DFT results

DFT-PBEsol run on Ir2TiCaGe (100) (No. 119), 4.0 Å film finished: work function = 3.6 eV
DFT-HSE06 run on AgS2 (001) (No. 205), 12.2 Å film finished: work function = 5.5 eV
r²SCAN+SOC run on WTa11 (010) (No. 65), 20.8 Å film finished: work function = 4.8 eV
DFT-PBEsol run on VMoW2O8 (100) (No. 35), 10.2 Å film (remark: doubtful) finished: work function = 4.4 eV
mBEEF run on IrBiP (P21/c), (001) surface, 8.8 Å film finished: work function = 4.8 eV
r²SCAN+D3(BJ) run on Ag3Pd (0001) (No. 194), 11.6 Å film (remark: doubtful) finished: work function = 4.6 eV
vdW-DF3-opt2 run on Rh2O3 (Pbcn), (010) surface, 10.3 Å film finished: work function = 5.8 eV
HSE12 run on Zn3In (Cmcm), (001) surface, 8.4 Å film finished: work function = 4.4 eV
r²SCAN+D3(BJ) run on BiO2 (C2/c), (001) surface, 14.6 Å film finished: work function = 6.6 eV
N12 run on SnNi2Ti (110) (No. 225), 4.3 Å film finished: work function = 4.1 eV
DFT (LDA) run on Sn3Ir2 (010) (No. 15), 12.0 Å film finished: work function = 4.3 eV
DFT-r2SCAN run on AlCu3Ag4 (11-20) (No. 160), 5.6 Å film finished: work function = 4.2 eV